Simulation summary

We ran r2SCAN meta-GGA on the 24 Ga atoms in amorphous InGaZnO4 of low density (5.24 g/cm³) (defect-free, quenched sample 6) (remark: such values missed their lab check; a learned potential made the glass) and found that its mean absolute C_Q(⁷¹Ga) (all sites) is 15.7 MHz, its mean absolute value of C_Q (eQV_zz/h) for ⁷¹Ga in the 21 GaO4 units is 16.3 MHz and its mean absolute value of C_Q (eQV_zz/h) for ⁷¹Ga in the 3 GaO5 units is 11.7 MHz.

We ran LAK on r2SCAN geometries on a-Ga$_{2}$O$_{3}$ (defect-free) (remark: such values missed their lab check; a learned potential made the glass) and found that its mean size of the quadrupole coupling C_Q of ⁷¹Ga (highest of 4 quenched samples) is 17.4 MHz and its scatter (1σ) of the mean size of the quadrupole coupling C_Q of ⁷¹Ga (over 4 quenched samples) is 0.6 MHz.

When the 16 Ga atoms in amorphous InGaZnO_x (In/Ga/Zn molar ratio 4/2/3) (quenched, defect-free, sample ID 4) is calculated with LAK on r2SCAN geometries (remark: such values missed their lab check; a learned potential made the glass), the mean absolute C_Q(⁷¹Ga) (all sites) is 17.7 MHz, the mean absolute value of C_Q (eQV_zz/h) for ⁷¹Ga in the 11 GaO4 units is 19.9 MHz and the mean absolute value of C_Q (eQV_zz/h) for ⁷¹Ga in the 5 GaO5 units is 12.6 MHz.

When the 14 Ga atoms in amorphous In-Ga-Zn oxide (In:Ga:Zn = 3:1:1) (defect-free, quenched sample 1) is calculated with HSE06 on r2SCAN geometries (remark: such values missed their lab check; a learned potential made the glass), the mean absolute C_Q(⁷¹Ga) (all sites) is 17.7 MHz, the mean absolute value of C_Q (eQV_zz/h) for ⁷¹Ga in the 6 GaO4 units is 16.8 MHz and the mean absolute value of C_Q (eQV_zz/h) for ⁷¹Ga in the 7 GaO5 units is 17.1 MHz.

We ran HSE06 on r2SCAN geometries on the 24 Ga atoms in amorphous Ga-Zn oxide (Ga:Zn = 1:2) (defect-free, quenched sample 2) (remark: such values missed their lab check; a learned potential made the glass) and found that its mean absolute C_Q(⁷¹Ga) (all sites) is 17.5 MHz and its mean absolute value of C_Q (eQV_zz/h) for ⁷¹Ga in the 22 GaO4 units is 17.3 MHz.

We ran r2SCAN with semicore states on the 12 Ga atoms in amorphous InGaZnO_x (In/Ga/Zn molar ratio 3/1/2) (quenched, defect-free, sample ID 5) (remark: such values missed their lab check; a learned potential made the glass) and found that its mean absolute C_Q(⁷¹Ga) (all sites) is 19.3 MHz and its mean absolute value of C_Q (eQV_zz/h) for ⁷¹Ga in the 10 GaO4 units is 17.6 MHz.

We ran r2SCAN meta-GGA on the 21 Ga atoms in amorphous In-Ga-Zn oxide (In:Ga:Zn = 1:3:6) (defect-free, quenched sample 4) (remark: such values missed their lab check; a learned potential made the glass) and found that its mean absolute C_Q(⁷¹Ga) (all sites) is 15.2 MHz, its mean absolute value of C_Q (eQV_zz/h) for ⁷¹Ga in the 16 GaO4 units is 15.6 MHz and its mean absolute value of C_Q (eQV_zz/h) for ⁷¹Ga in the 5 GaO5 units is 13.8 MHz.

When amorphous In-Ga mixed oxide with a molar In-to-Ga ratio of 3:1 (defect-free) is calculated with r2SCAN meta-GGA (remark: such values missed their lab check; a learned potential made the glass), the mean size of the quadrupole coupling C_Q of ⁷¹Ga (highest of 4 quenched samples) is 17.5 MHz and the scatter (1σ) of the mean size of the quadrupole coupling C_Q of ⁷¹Ga (over 4 quenched samples) is 1.1 MHz.

We ran r2SCAN meta-GGA on the 8 Ga atoms in amorphous In-Ga-Zn oxide (In:Ga:Zn = 5:1:3) (defect-free, quenched sample 2) (remark: such values missed their lab check; a learned potential made the glass) and found that its mean absolute C_Q(⁷¹Ga) (all sites) is 14.6 MHz.

When the 6 Ga atoms in amorphous InGaZnO_x (In/Ga/Zn molar ratio 10/1/1) (quenched, defect-free, sample ID 1) is calculated with HSE06 on r2SCAN geometries (remark: such values missed their lab check; a learned potential made the glass), the mean absolute C_Q(⁷¹Ga) (all sites) is 17.7 MHz and the mean absolute value of C_Q (eQV_zz/h) for ⁷¹Ga in the 5 GaO4 units is 16.7 MHz.

When the 24 Ga atoms in amorphous In-Ga mixed oxide with a molar In-to-Ga ratio of 2:1 (quenched, defect-free, sample ID 2) is calculated with HSE06 on r2SCAN geometries (remark: such values missed their lab check; a learned potential made the glass), the mean absolute C_Q(⁷¹Ga) (all sites) is 16.6 MHz, the mean absolute value of C_Q (eQV_zz/h) for ⁷¹Ga in the 10 GaO4 units is 19.0 MHz, the mean absolute value of C_Q (eQV_zz/h) for ⁷¹Ga in the 10 GaO5 units is 14.0 MHz and the mean absolute value of C_Q (eQV_zz/h) for ⁷¹Ga in the 4 GaO6 units is 17.1 MHz.

When the 18 Ga atoms in amorphous InGaZnO_x (In/Ga/Zn molar ratio 2/1/1) (quenched, defect-free, sample ID 3) is calculated with r2SCAN meta-GGA (remark: such values missed their lab check; a learned potential made the glass), the mean absolute C_Q(⁷¹Ga) (all sites) is 15.3 MHz, the mean absolute value of C_Q (eQV_zz/h) for ⁷¹Ga in the 12 GaO4 units is 16.0 MHz and the mean absolute value of C_Q (eQV_zz/h) for ⁷¹Ga in the 5 GaO5 units is 14.7 MHz.

We ran r2SCAN meta-GGA on the 36 Ga atoms in amorphous In-Ga mixed oxide with a molar In-to-Ga ratio of 1:1 (quenched, defect-free, sample ID 3) (remark: such values missed their lab check; a learned potential made the glass) and found that its mean absolute C_Q(⁷¹Ga) (all sites) is 15.7 MHz, its mean absolute value of C_Q (eQV_zz/h) for ⁷¹Ga in the 23 GaO4 units is 14.9 MHz and its mean absolute value of C_Q (eQV_zz/h) for ⁷¹Ga in the 11 GaO5 units is 15.9 MHz.

When the 36 Ga atoms in amorphous InGaZnO_x (In/Ga/Zn molar ratio 1/3/2) (quenched, defect-free, sample ID 7) is calculated with r2SCAN meta-GGA (remark: such values missed their lab check; a learned potential made the glass), the mean absolute C_Q(⁷¹Ga) (all sites) is 14.4 MHz, the mean absolute value of C_Q (eQV_zz/h) for ⁷¹Ga in the 28 GaO4 units is 14.5 MHz and the mean absolute value of C_Q (eQV_zz/h) for ⁷¹Ga in the 8 GaO5 units is 13.7 MHz.

We ran HSE06 on r2SCAN geometries on the 48 Ga atoms in amorphous InGaZnO_x (In/Ga/Zn molar ratio 1/4/1) (quenched, defect-free, sample ID 1) (remark: such values missed their lab check; a learned potential made the glass) and found that its mean absolute C_Q(⁷¹Ga) (all sites) is 16.6 MHz, its mean absolute value of C_Q (eQV_zz/h) for ⁷¹Ga in the 30 GaO4 units is 16.2 MHz, its mean absolute value of C_Q (eQV_zz/h) for ⁷¹Ga in the 15 GaO5 units is 18.4 MHz and its mean absolute value of C_Q (eQV_zz/h) for ⁷¹Ga in the 3 GaO6 units is 11.1 MHz.

When the 12 Ga atoms in amorphous Ga-Zn oxide (Ga:Zn = 1:5) (defect-free, quenched sample 1) is calculated with HSE06 on r2SCAN geometries (remark: such values missed their lab check; a learned potential made the glass), the mean absolute C_Q(⁷¹Ga) (all sites) is 17.7 MHz and the mean absolute value of C_Q (eQV_zz/h) for ⁷¹Ga in the 11 GaO4 units is 18.5 MHz.

When the 24 Ga atoms in amorphous InGaZnO_x (In/Ga/Zn molar ratio 3/2/1) (quenched, defect-free, sample ID 1) is calculated with r2SCAN with semicore states (remark: such values missed their lab check; a learned potential made the glass), the mean absolute C_Q(⁷¹Ga) (all sites) is 18.3 MHz, the mean absolute value of C_Q (eQV_zz/h) for ⁷¹Ga in the 16 GaO4 units is 19.8 MHz and the mean absolute value of C_Q (eQV_zz/h) for ⁷¹Ga in the 8 GaO5 units is 15.3 MHz.

When the 18 Ga atoms in amorphous In-Ga-Zn oxide (In:Ga:Zn = 1:1:2) (defect-free, quenched sample 1) is calculated with HSE06 on r2SCAN geometries (remark: such values missed their lab check; a learned potential made the glass), the mean absolute C_Q(⁷¹Ga) (all sites) is 17.2 MHz, the mean absolute value of C_Q (eQV_zz/h) for ⁷¹Ga in the 15 GaO4 units is 17.0 MHz and the mean absolute value of C_Q (eQV_zz/h) for ⁷¹Ga in the 3 GaO5 units is 18.3 MHz.

When the 36 Ga atoms in amorphous InGaZnO_x (In/Ga/Zn molar ratio 1/2/1) (quenched, defect-free, sample ID 1) is calculated with r2SCAN meta-GGA (remark: such values missed their lab check; a learned potential made the glass), the mean absolute C_Q(⁷¹Ga) (all sites) is 17.1 MHz, the mean absolute value of C_Q (eQV_zz/h) for ⁷¹Ga in the 18 GaO4 units is 18.9 MHz and the mean absolute value of C_Q (eQV_zz/h) for ⁷¹Ga in the 17 GaO5 units is 14.9 MHz.

We ran r2SCAN meta-GGA on the 12 Ga atoms in amorphous InGaZnO_x (In/Ga/Zn molar ratio 1/1/4) (quenched, defect-free, sample ID 1) (remark: such values missed their lab check; a learned potential made the glass) and found that its mean absolute C_Q(⁷¹Ga) (all sites) is 15.6 MHz and its mean absolute value of C_Q (eQV_zz/h) for ⁷¹Ga in the 11 GaO4 units is 15.0 MHz.